Computed values

* NaSn₃₀MoSe₃₂ (Cm, #8): r2SCAN+rVV10 (remark: the magnetic order is undecided) net spin moment 0.05 Bohr magnetons per atom
* ordered NaSe₀.₅S₀.₅ (P6̄m2, #187): r2SCAN+rVV10 net spin moment 0.00 Bohr magnetons per atom
* famatinite-type In₀.₂₅Ga₀.₇₅N: DFT (r2SCAN) net spin moment 0.00 Bohr magnetons per atom
* CaY₁₄HfON₁₅ (P4/mmm, #123): r2SCAN+D4 net spin moment 0.00 Bohr magnetons per atom
* hcp Cd: DFT (r2SCAN) net spin moment 0.00 Bohr magnetons per atom
* MnCoRuSn (F4̄3m, #216): DFT (r2SCAN) net spin moment 0.00 Bohr magnetons per atom
* K₄BeP₂ (R3̄m, #166): DFT (r2SCAN) net spin moment 0.00 Bohr magnetons per atom
* CdCl₂·H₂O (C2/m, #12): HSE06+D3 net spin moment 0.00 Bohr magnetons per atom
* Re₂O₇ (R3̄, #148): DFT (r2SCAN) net spin moment 0.00 Bohr magnetons per atom
* BeGaB₃O₇ (Pnna, #52): hybrid DFT (HSE06) net spin moment 0.00 Bohr magnetons per atom
* Sc2In2Hf2N3 (P-3m1): DFT (r2SCAN) net spin moment 0.00 Bohr magnetons per atom
* ZnNb5S12 (P2/c): r2SCAN+rVV10 net spin moment 0.00 Bohr magnetons per atom
* Ti₂Fe₃Sn (P3̄m1, #164): DFT (r2SCAN) net spin moment 0.75 Bohr magnetons per atom
* Ca2CdO3 (C2/m): r2SCAN+rVV10 net spin moment 0.00 Bohr magnetons per atom
* Sr₃Ir₈Ge₇Si (P4mm, #99): DFT (r2SCAN) net spin moment 0.00 Bohr magnetons per atom
* TaGe (P4/nmm, #129): DFT (r2SCAN) net spin moment 0.00 Bohr magnetons per atom